First-principles data

[DFT-r2SCAN] Bi2 Cu3 O6 Y1 [C2/m]: mean electron mass = 1.53 m_e
[DFT-HSE06] Ti2Ni2InSb [I-42d] (remark: doubtful): mean electron mass = 0.50 m_e
[mBEEF] Cd1 I2 [P-3m1], two-dimensional structure, thickness of 2 layers: mean electron mass = 0.50 m_e
[AM05] Al2 Ga1 In1 S2 Se1 Te1 [Pm] (remark: doubtful): mean electron mass = 0.73 m_e
[DFT-PBEsol] Bi4 Cs4 Hg1 Rb4 Zn1 [C2/m]: mean electron mass = 0.22 m_e
[HISS] As1 Cl1 Te1 [P6₃mc], two-dimensional structure, thickness of 2 layers: mean electron mass = 0.20 m_e
[r2SCAN-L] ScSeS [P-1] (remark: doubtful): mean electron mass = 0.64 m_e
[r2SCAN+SOC] As2 B5 P1 Sb2 [Imm2]: mean electron mass = 0.37 m_e
[DFT-PBEsol] PbZnTe2 [P3m1], sheet, 1 layer: mean electron mass = 0.11 m_e
[r2SCAN+D3(BJ)] Bi3 S2 Sb3 Te7 [P1], two-dimensional structure, 1L nanosheet: mean electron mass = 0.23 m_e
[DFT-HSE06] Ba1 Cs1 H6 Ir1 [F-43m]: mean electron mass = 1.16 m_e
[TASK] Sn3SiO8 [Immm]: mean electron mass = 0.29 m_e
[DFT-r2SCAN] InAl4N4Sb [I-4]: mean electron mass = 0.21 m_e
[AM05] LuSc3H4O4Se4 [Cm]: mean electron mass = 1.23 m_e
[r2SCAN+D4] B5N4P [I-4] (remark: doubtful): mean electron mass = 0.36 m_e
[r2SCAN+D4] Br1 H1 K2 S1 [P2₁/m]: mean electron mass = 0.41 m_e
[TASK] Ag2CdSnTe3Se [Cm]: mean electron mass = 0.09 m_e
[DFT-PBEsol] Cl8 F4 K1 Rb3 [I4/mmm]: mean electron mass = 0.47 m_e
[rVV10] ZrS2 [R-3m]: mean electron mass = 0.48 m_e
[DFT-r2SCAN] RbKAuAs [Ama2]: mean electron mass = 0.34 m_e
[TASK] C5 Ge3 [Cm] (remark: doubtful): mean electron mass = 0.41 m_e
[DFT-r2SCAN] ordered Sn₀.₅Ge₀.₅Se [P2₁/c], two-dimensional structure, 1L nanosheet: mean electron mass = 0.24 m_e
[rVV10] VNICl3 [P-1] (remark: doubtful): mean electron mass = 6.37 m_e
[rev-vdW-DF2] P1 S1 Y1 Zn1 [R-3m], two-dimensional structure, 1L nanosheet: mean electron mass = 0.12 m_e